{"compound": "amorphous SiO2 with 4.1 OH per nm²", "system": "Nb atom (in Cl3Nb; bonded to 3 Cl, and to 2 O of the surface) of the adsorbed product of the step O-H* + O-NbCl4* → (O)2NbCl3* + HCl (earlier: NbCl5 binds at O-H and loses Cl as HCl), coverage 0.69 per nm²", "method": "r2SCAN ΔSCF on r2SCAN+rVV10 geometries", "remark": "its lab check passed, but had no case like this; one small patch, and a learned potential made the glass; the surface is metastable, as it has a lower form; its calibration, in a metal, may not carry over; the product may have lower forms; less sure, as electrons probably drifted into a level that the hole pulls down; less sure for a transition metal in a compound", "Nb 3d5/2 core-level binding energy (CLBE, from the surface's pre-adsorption vacuum level, aligned to one measured peak) [eV]": 214.13}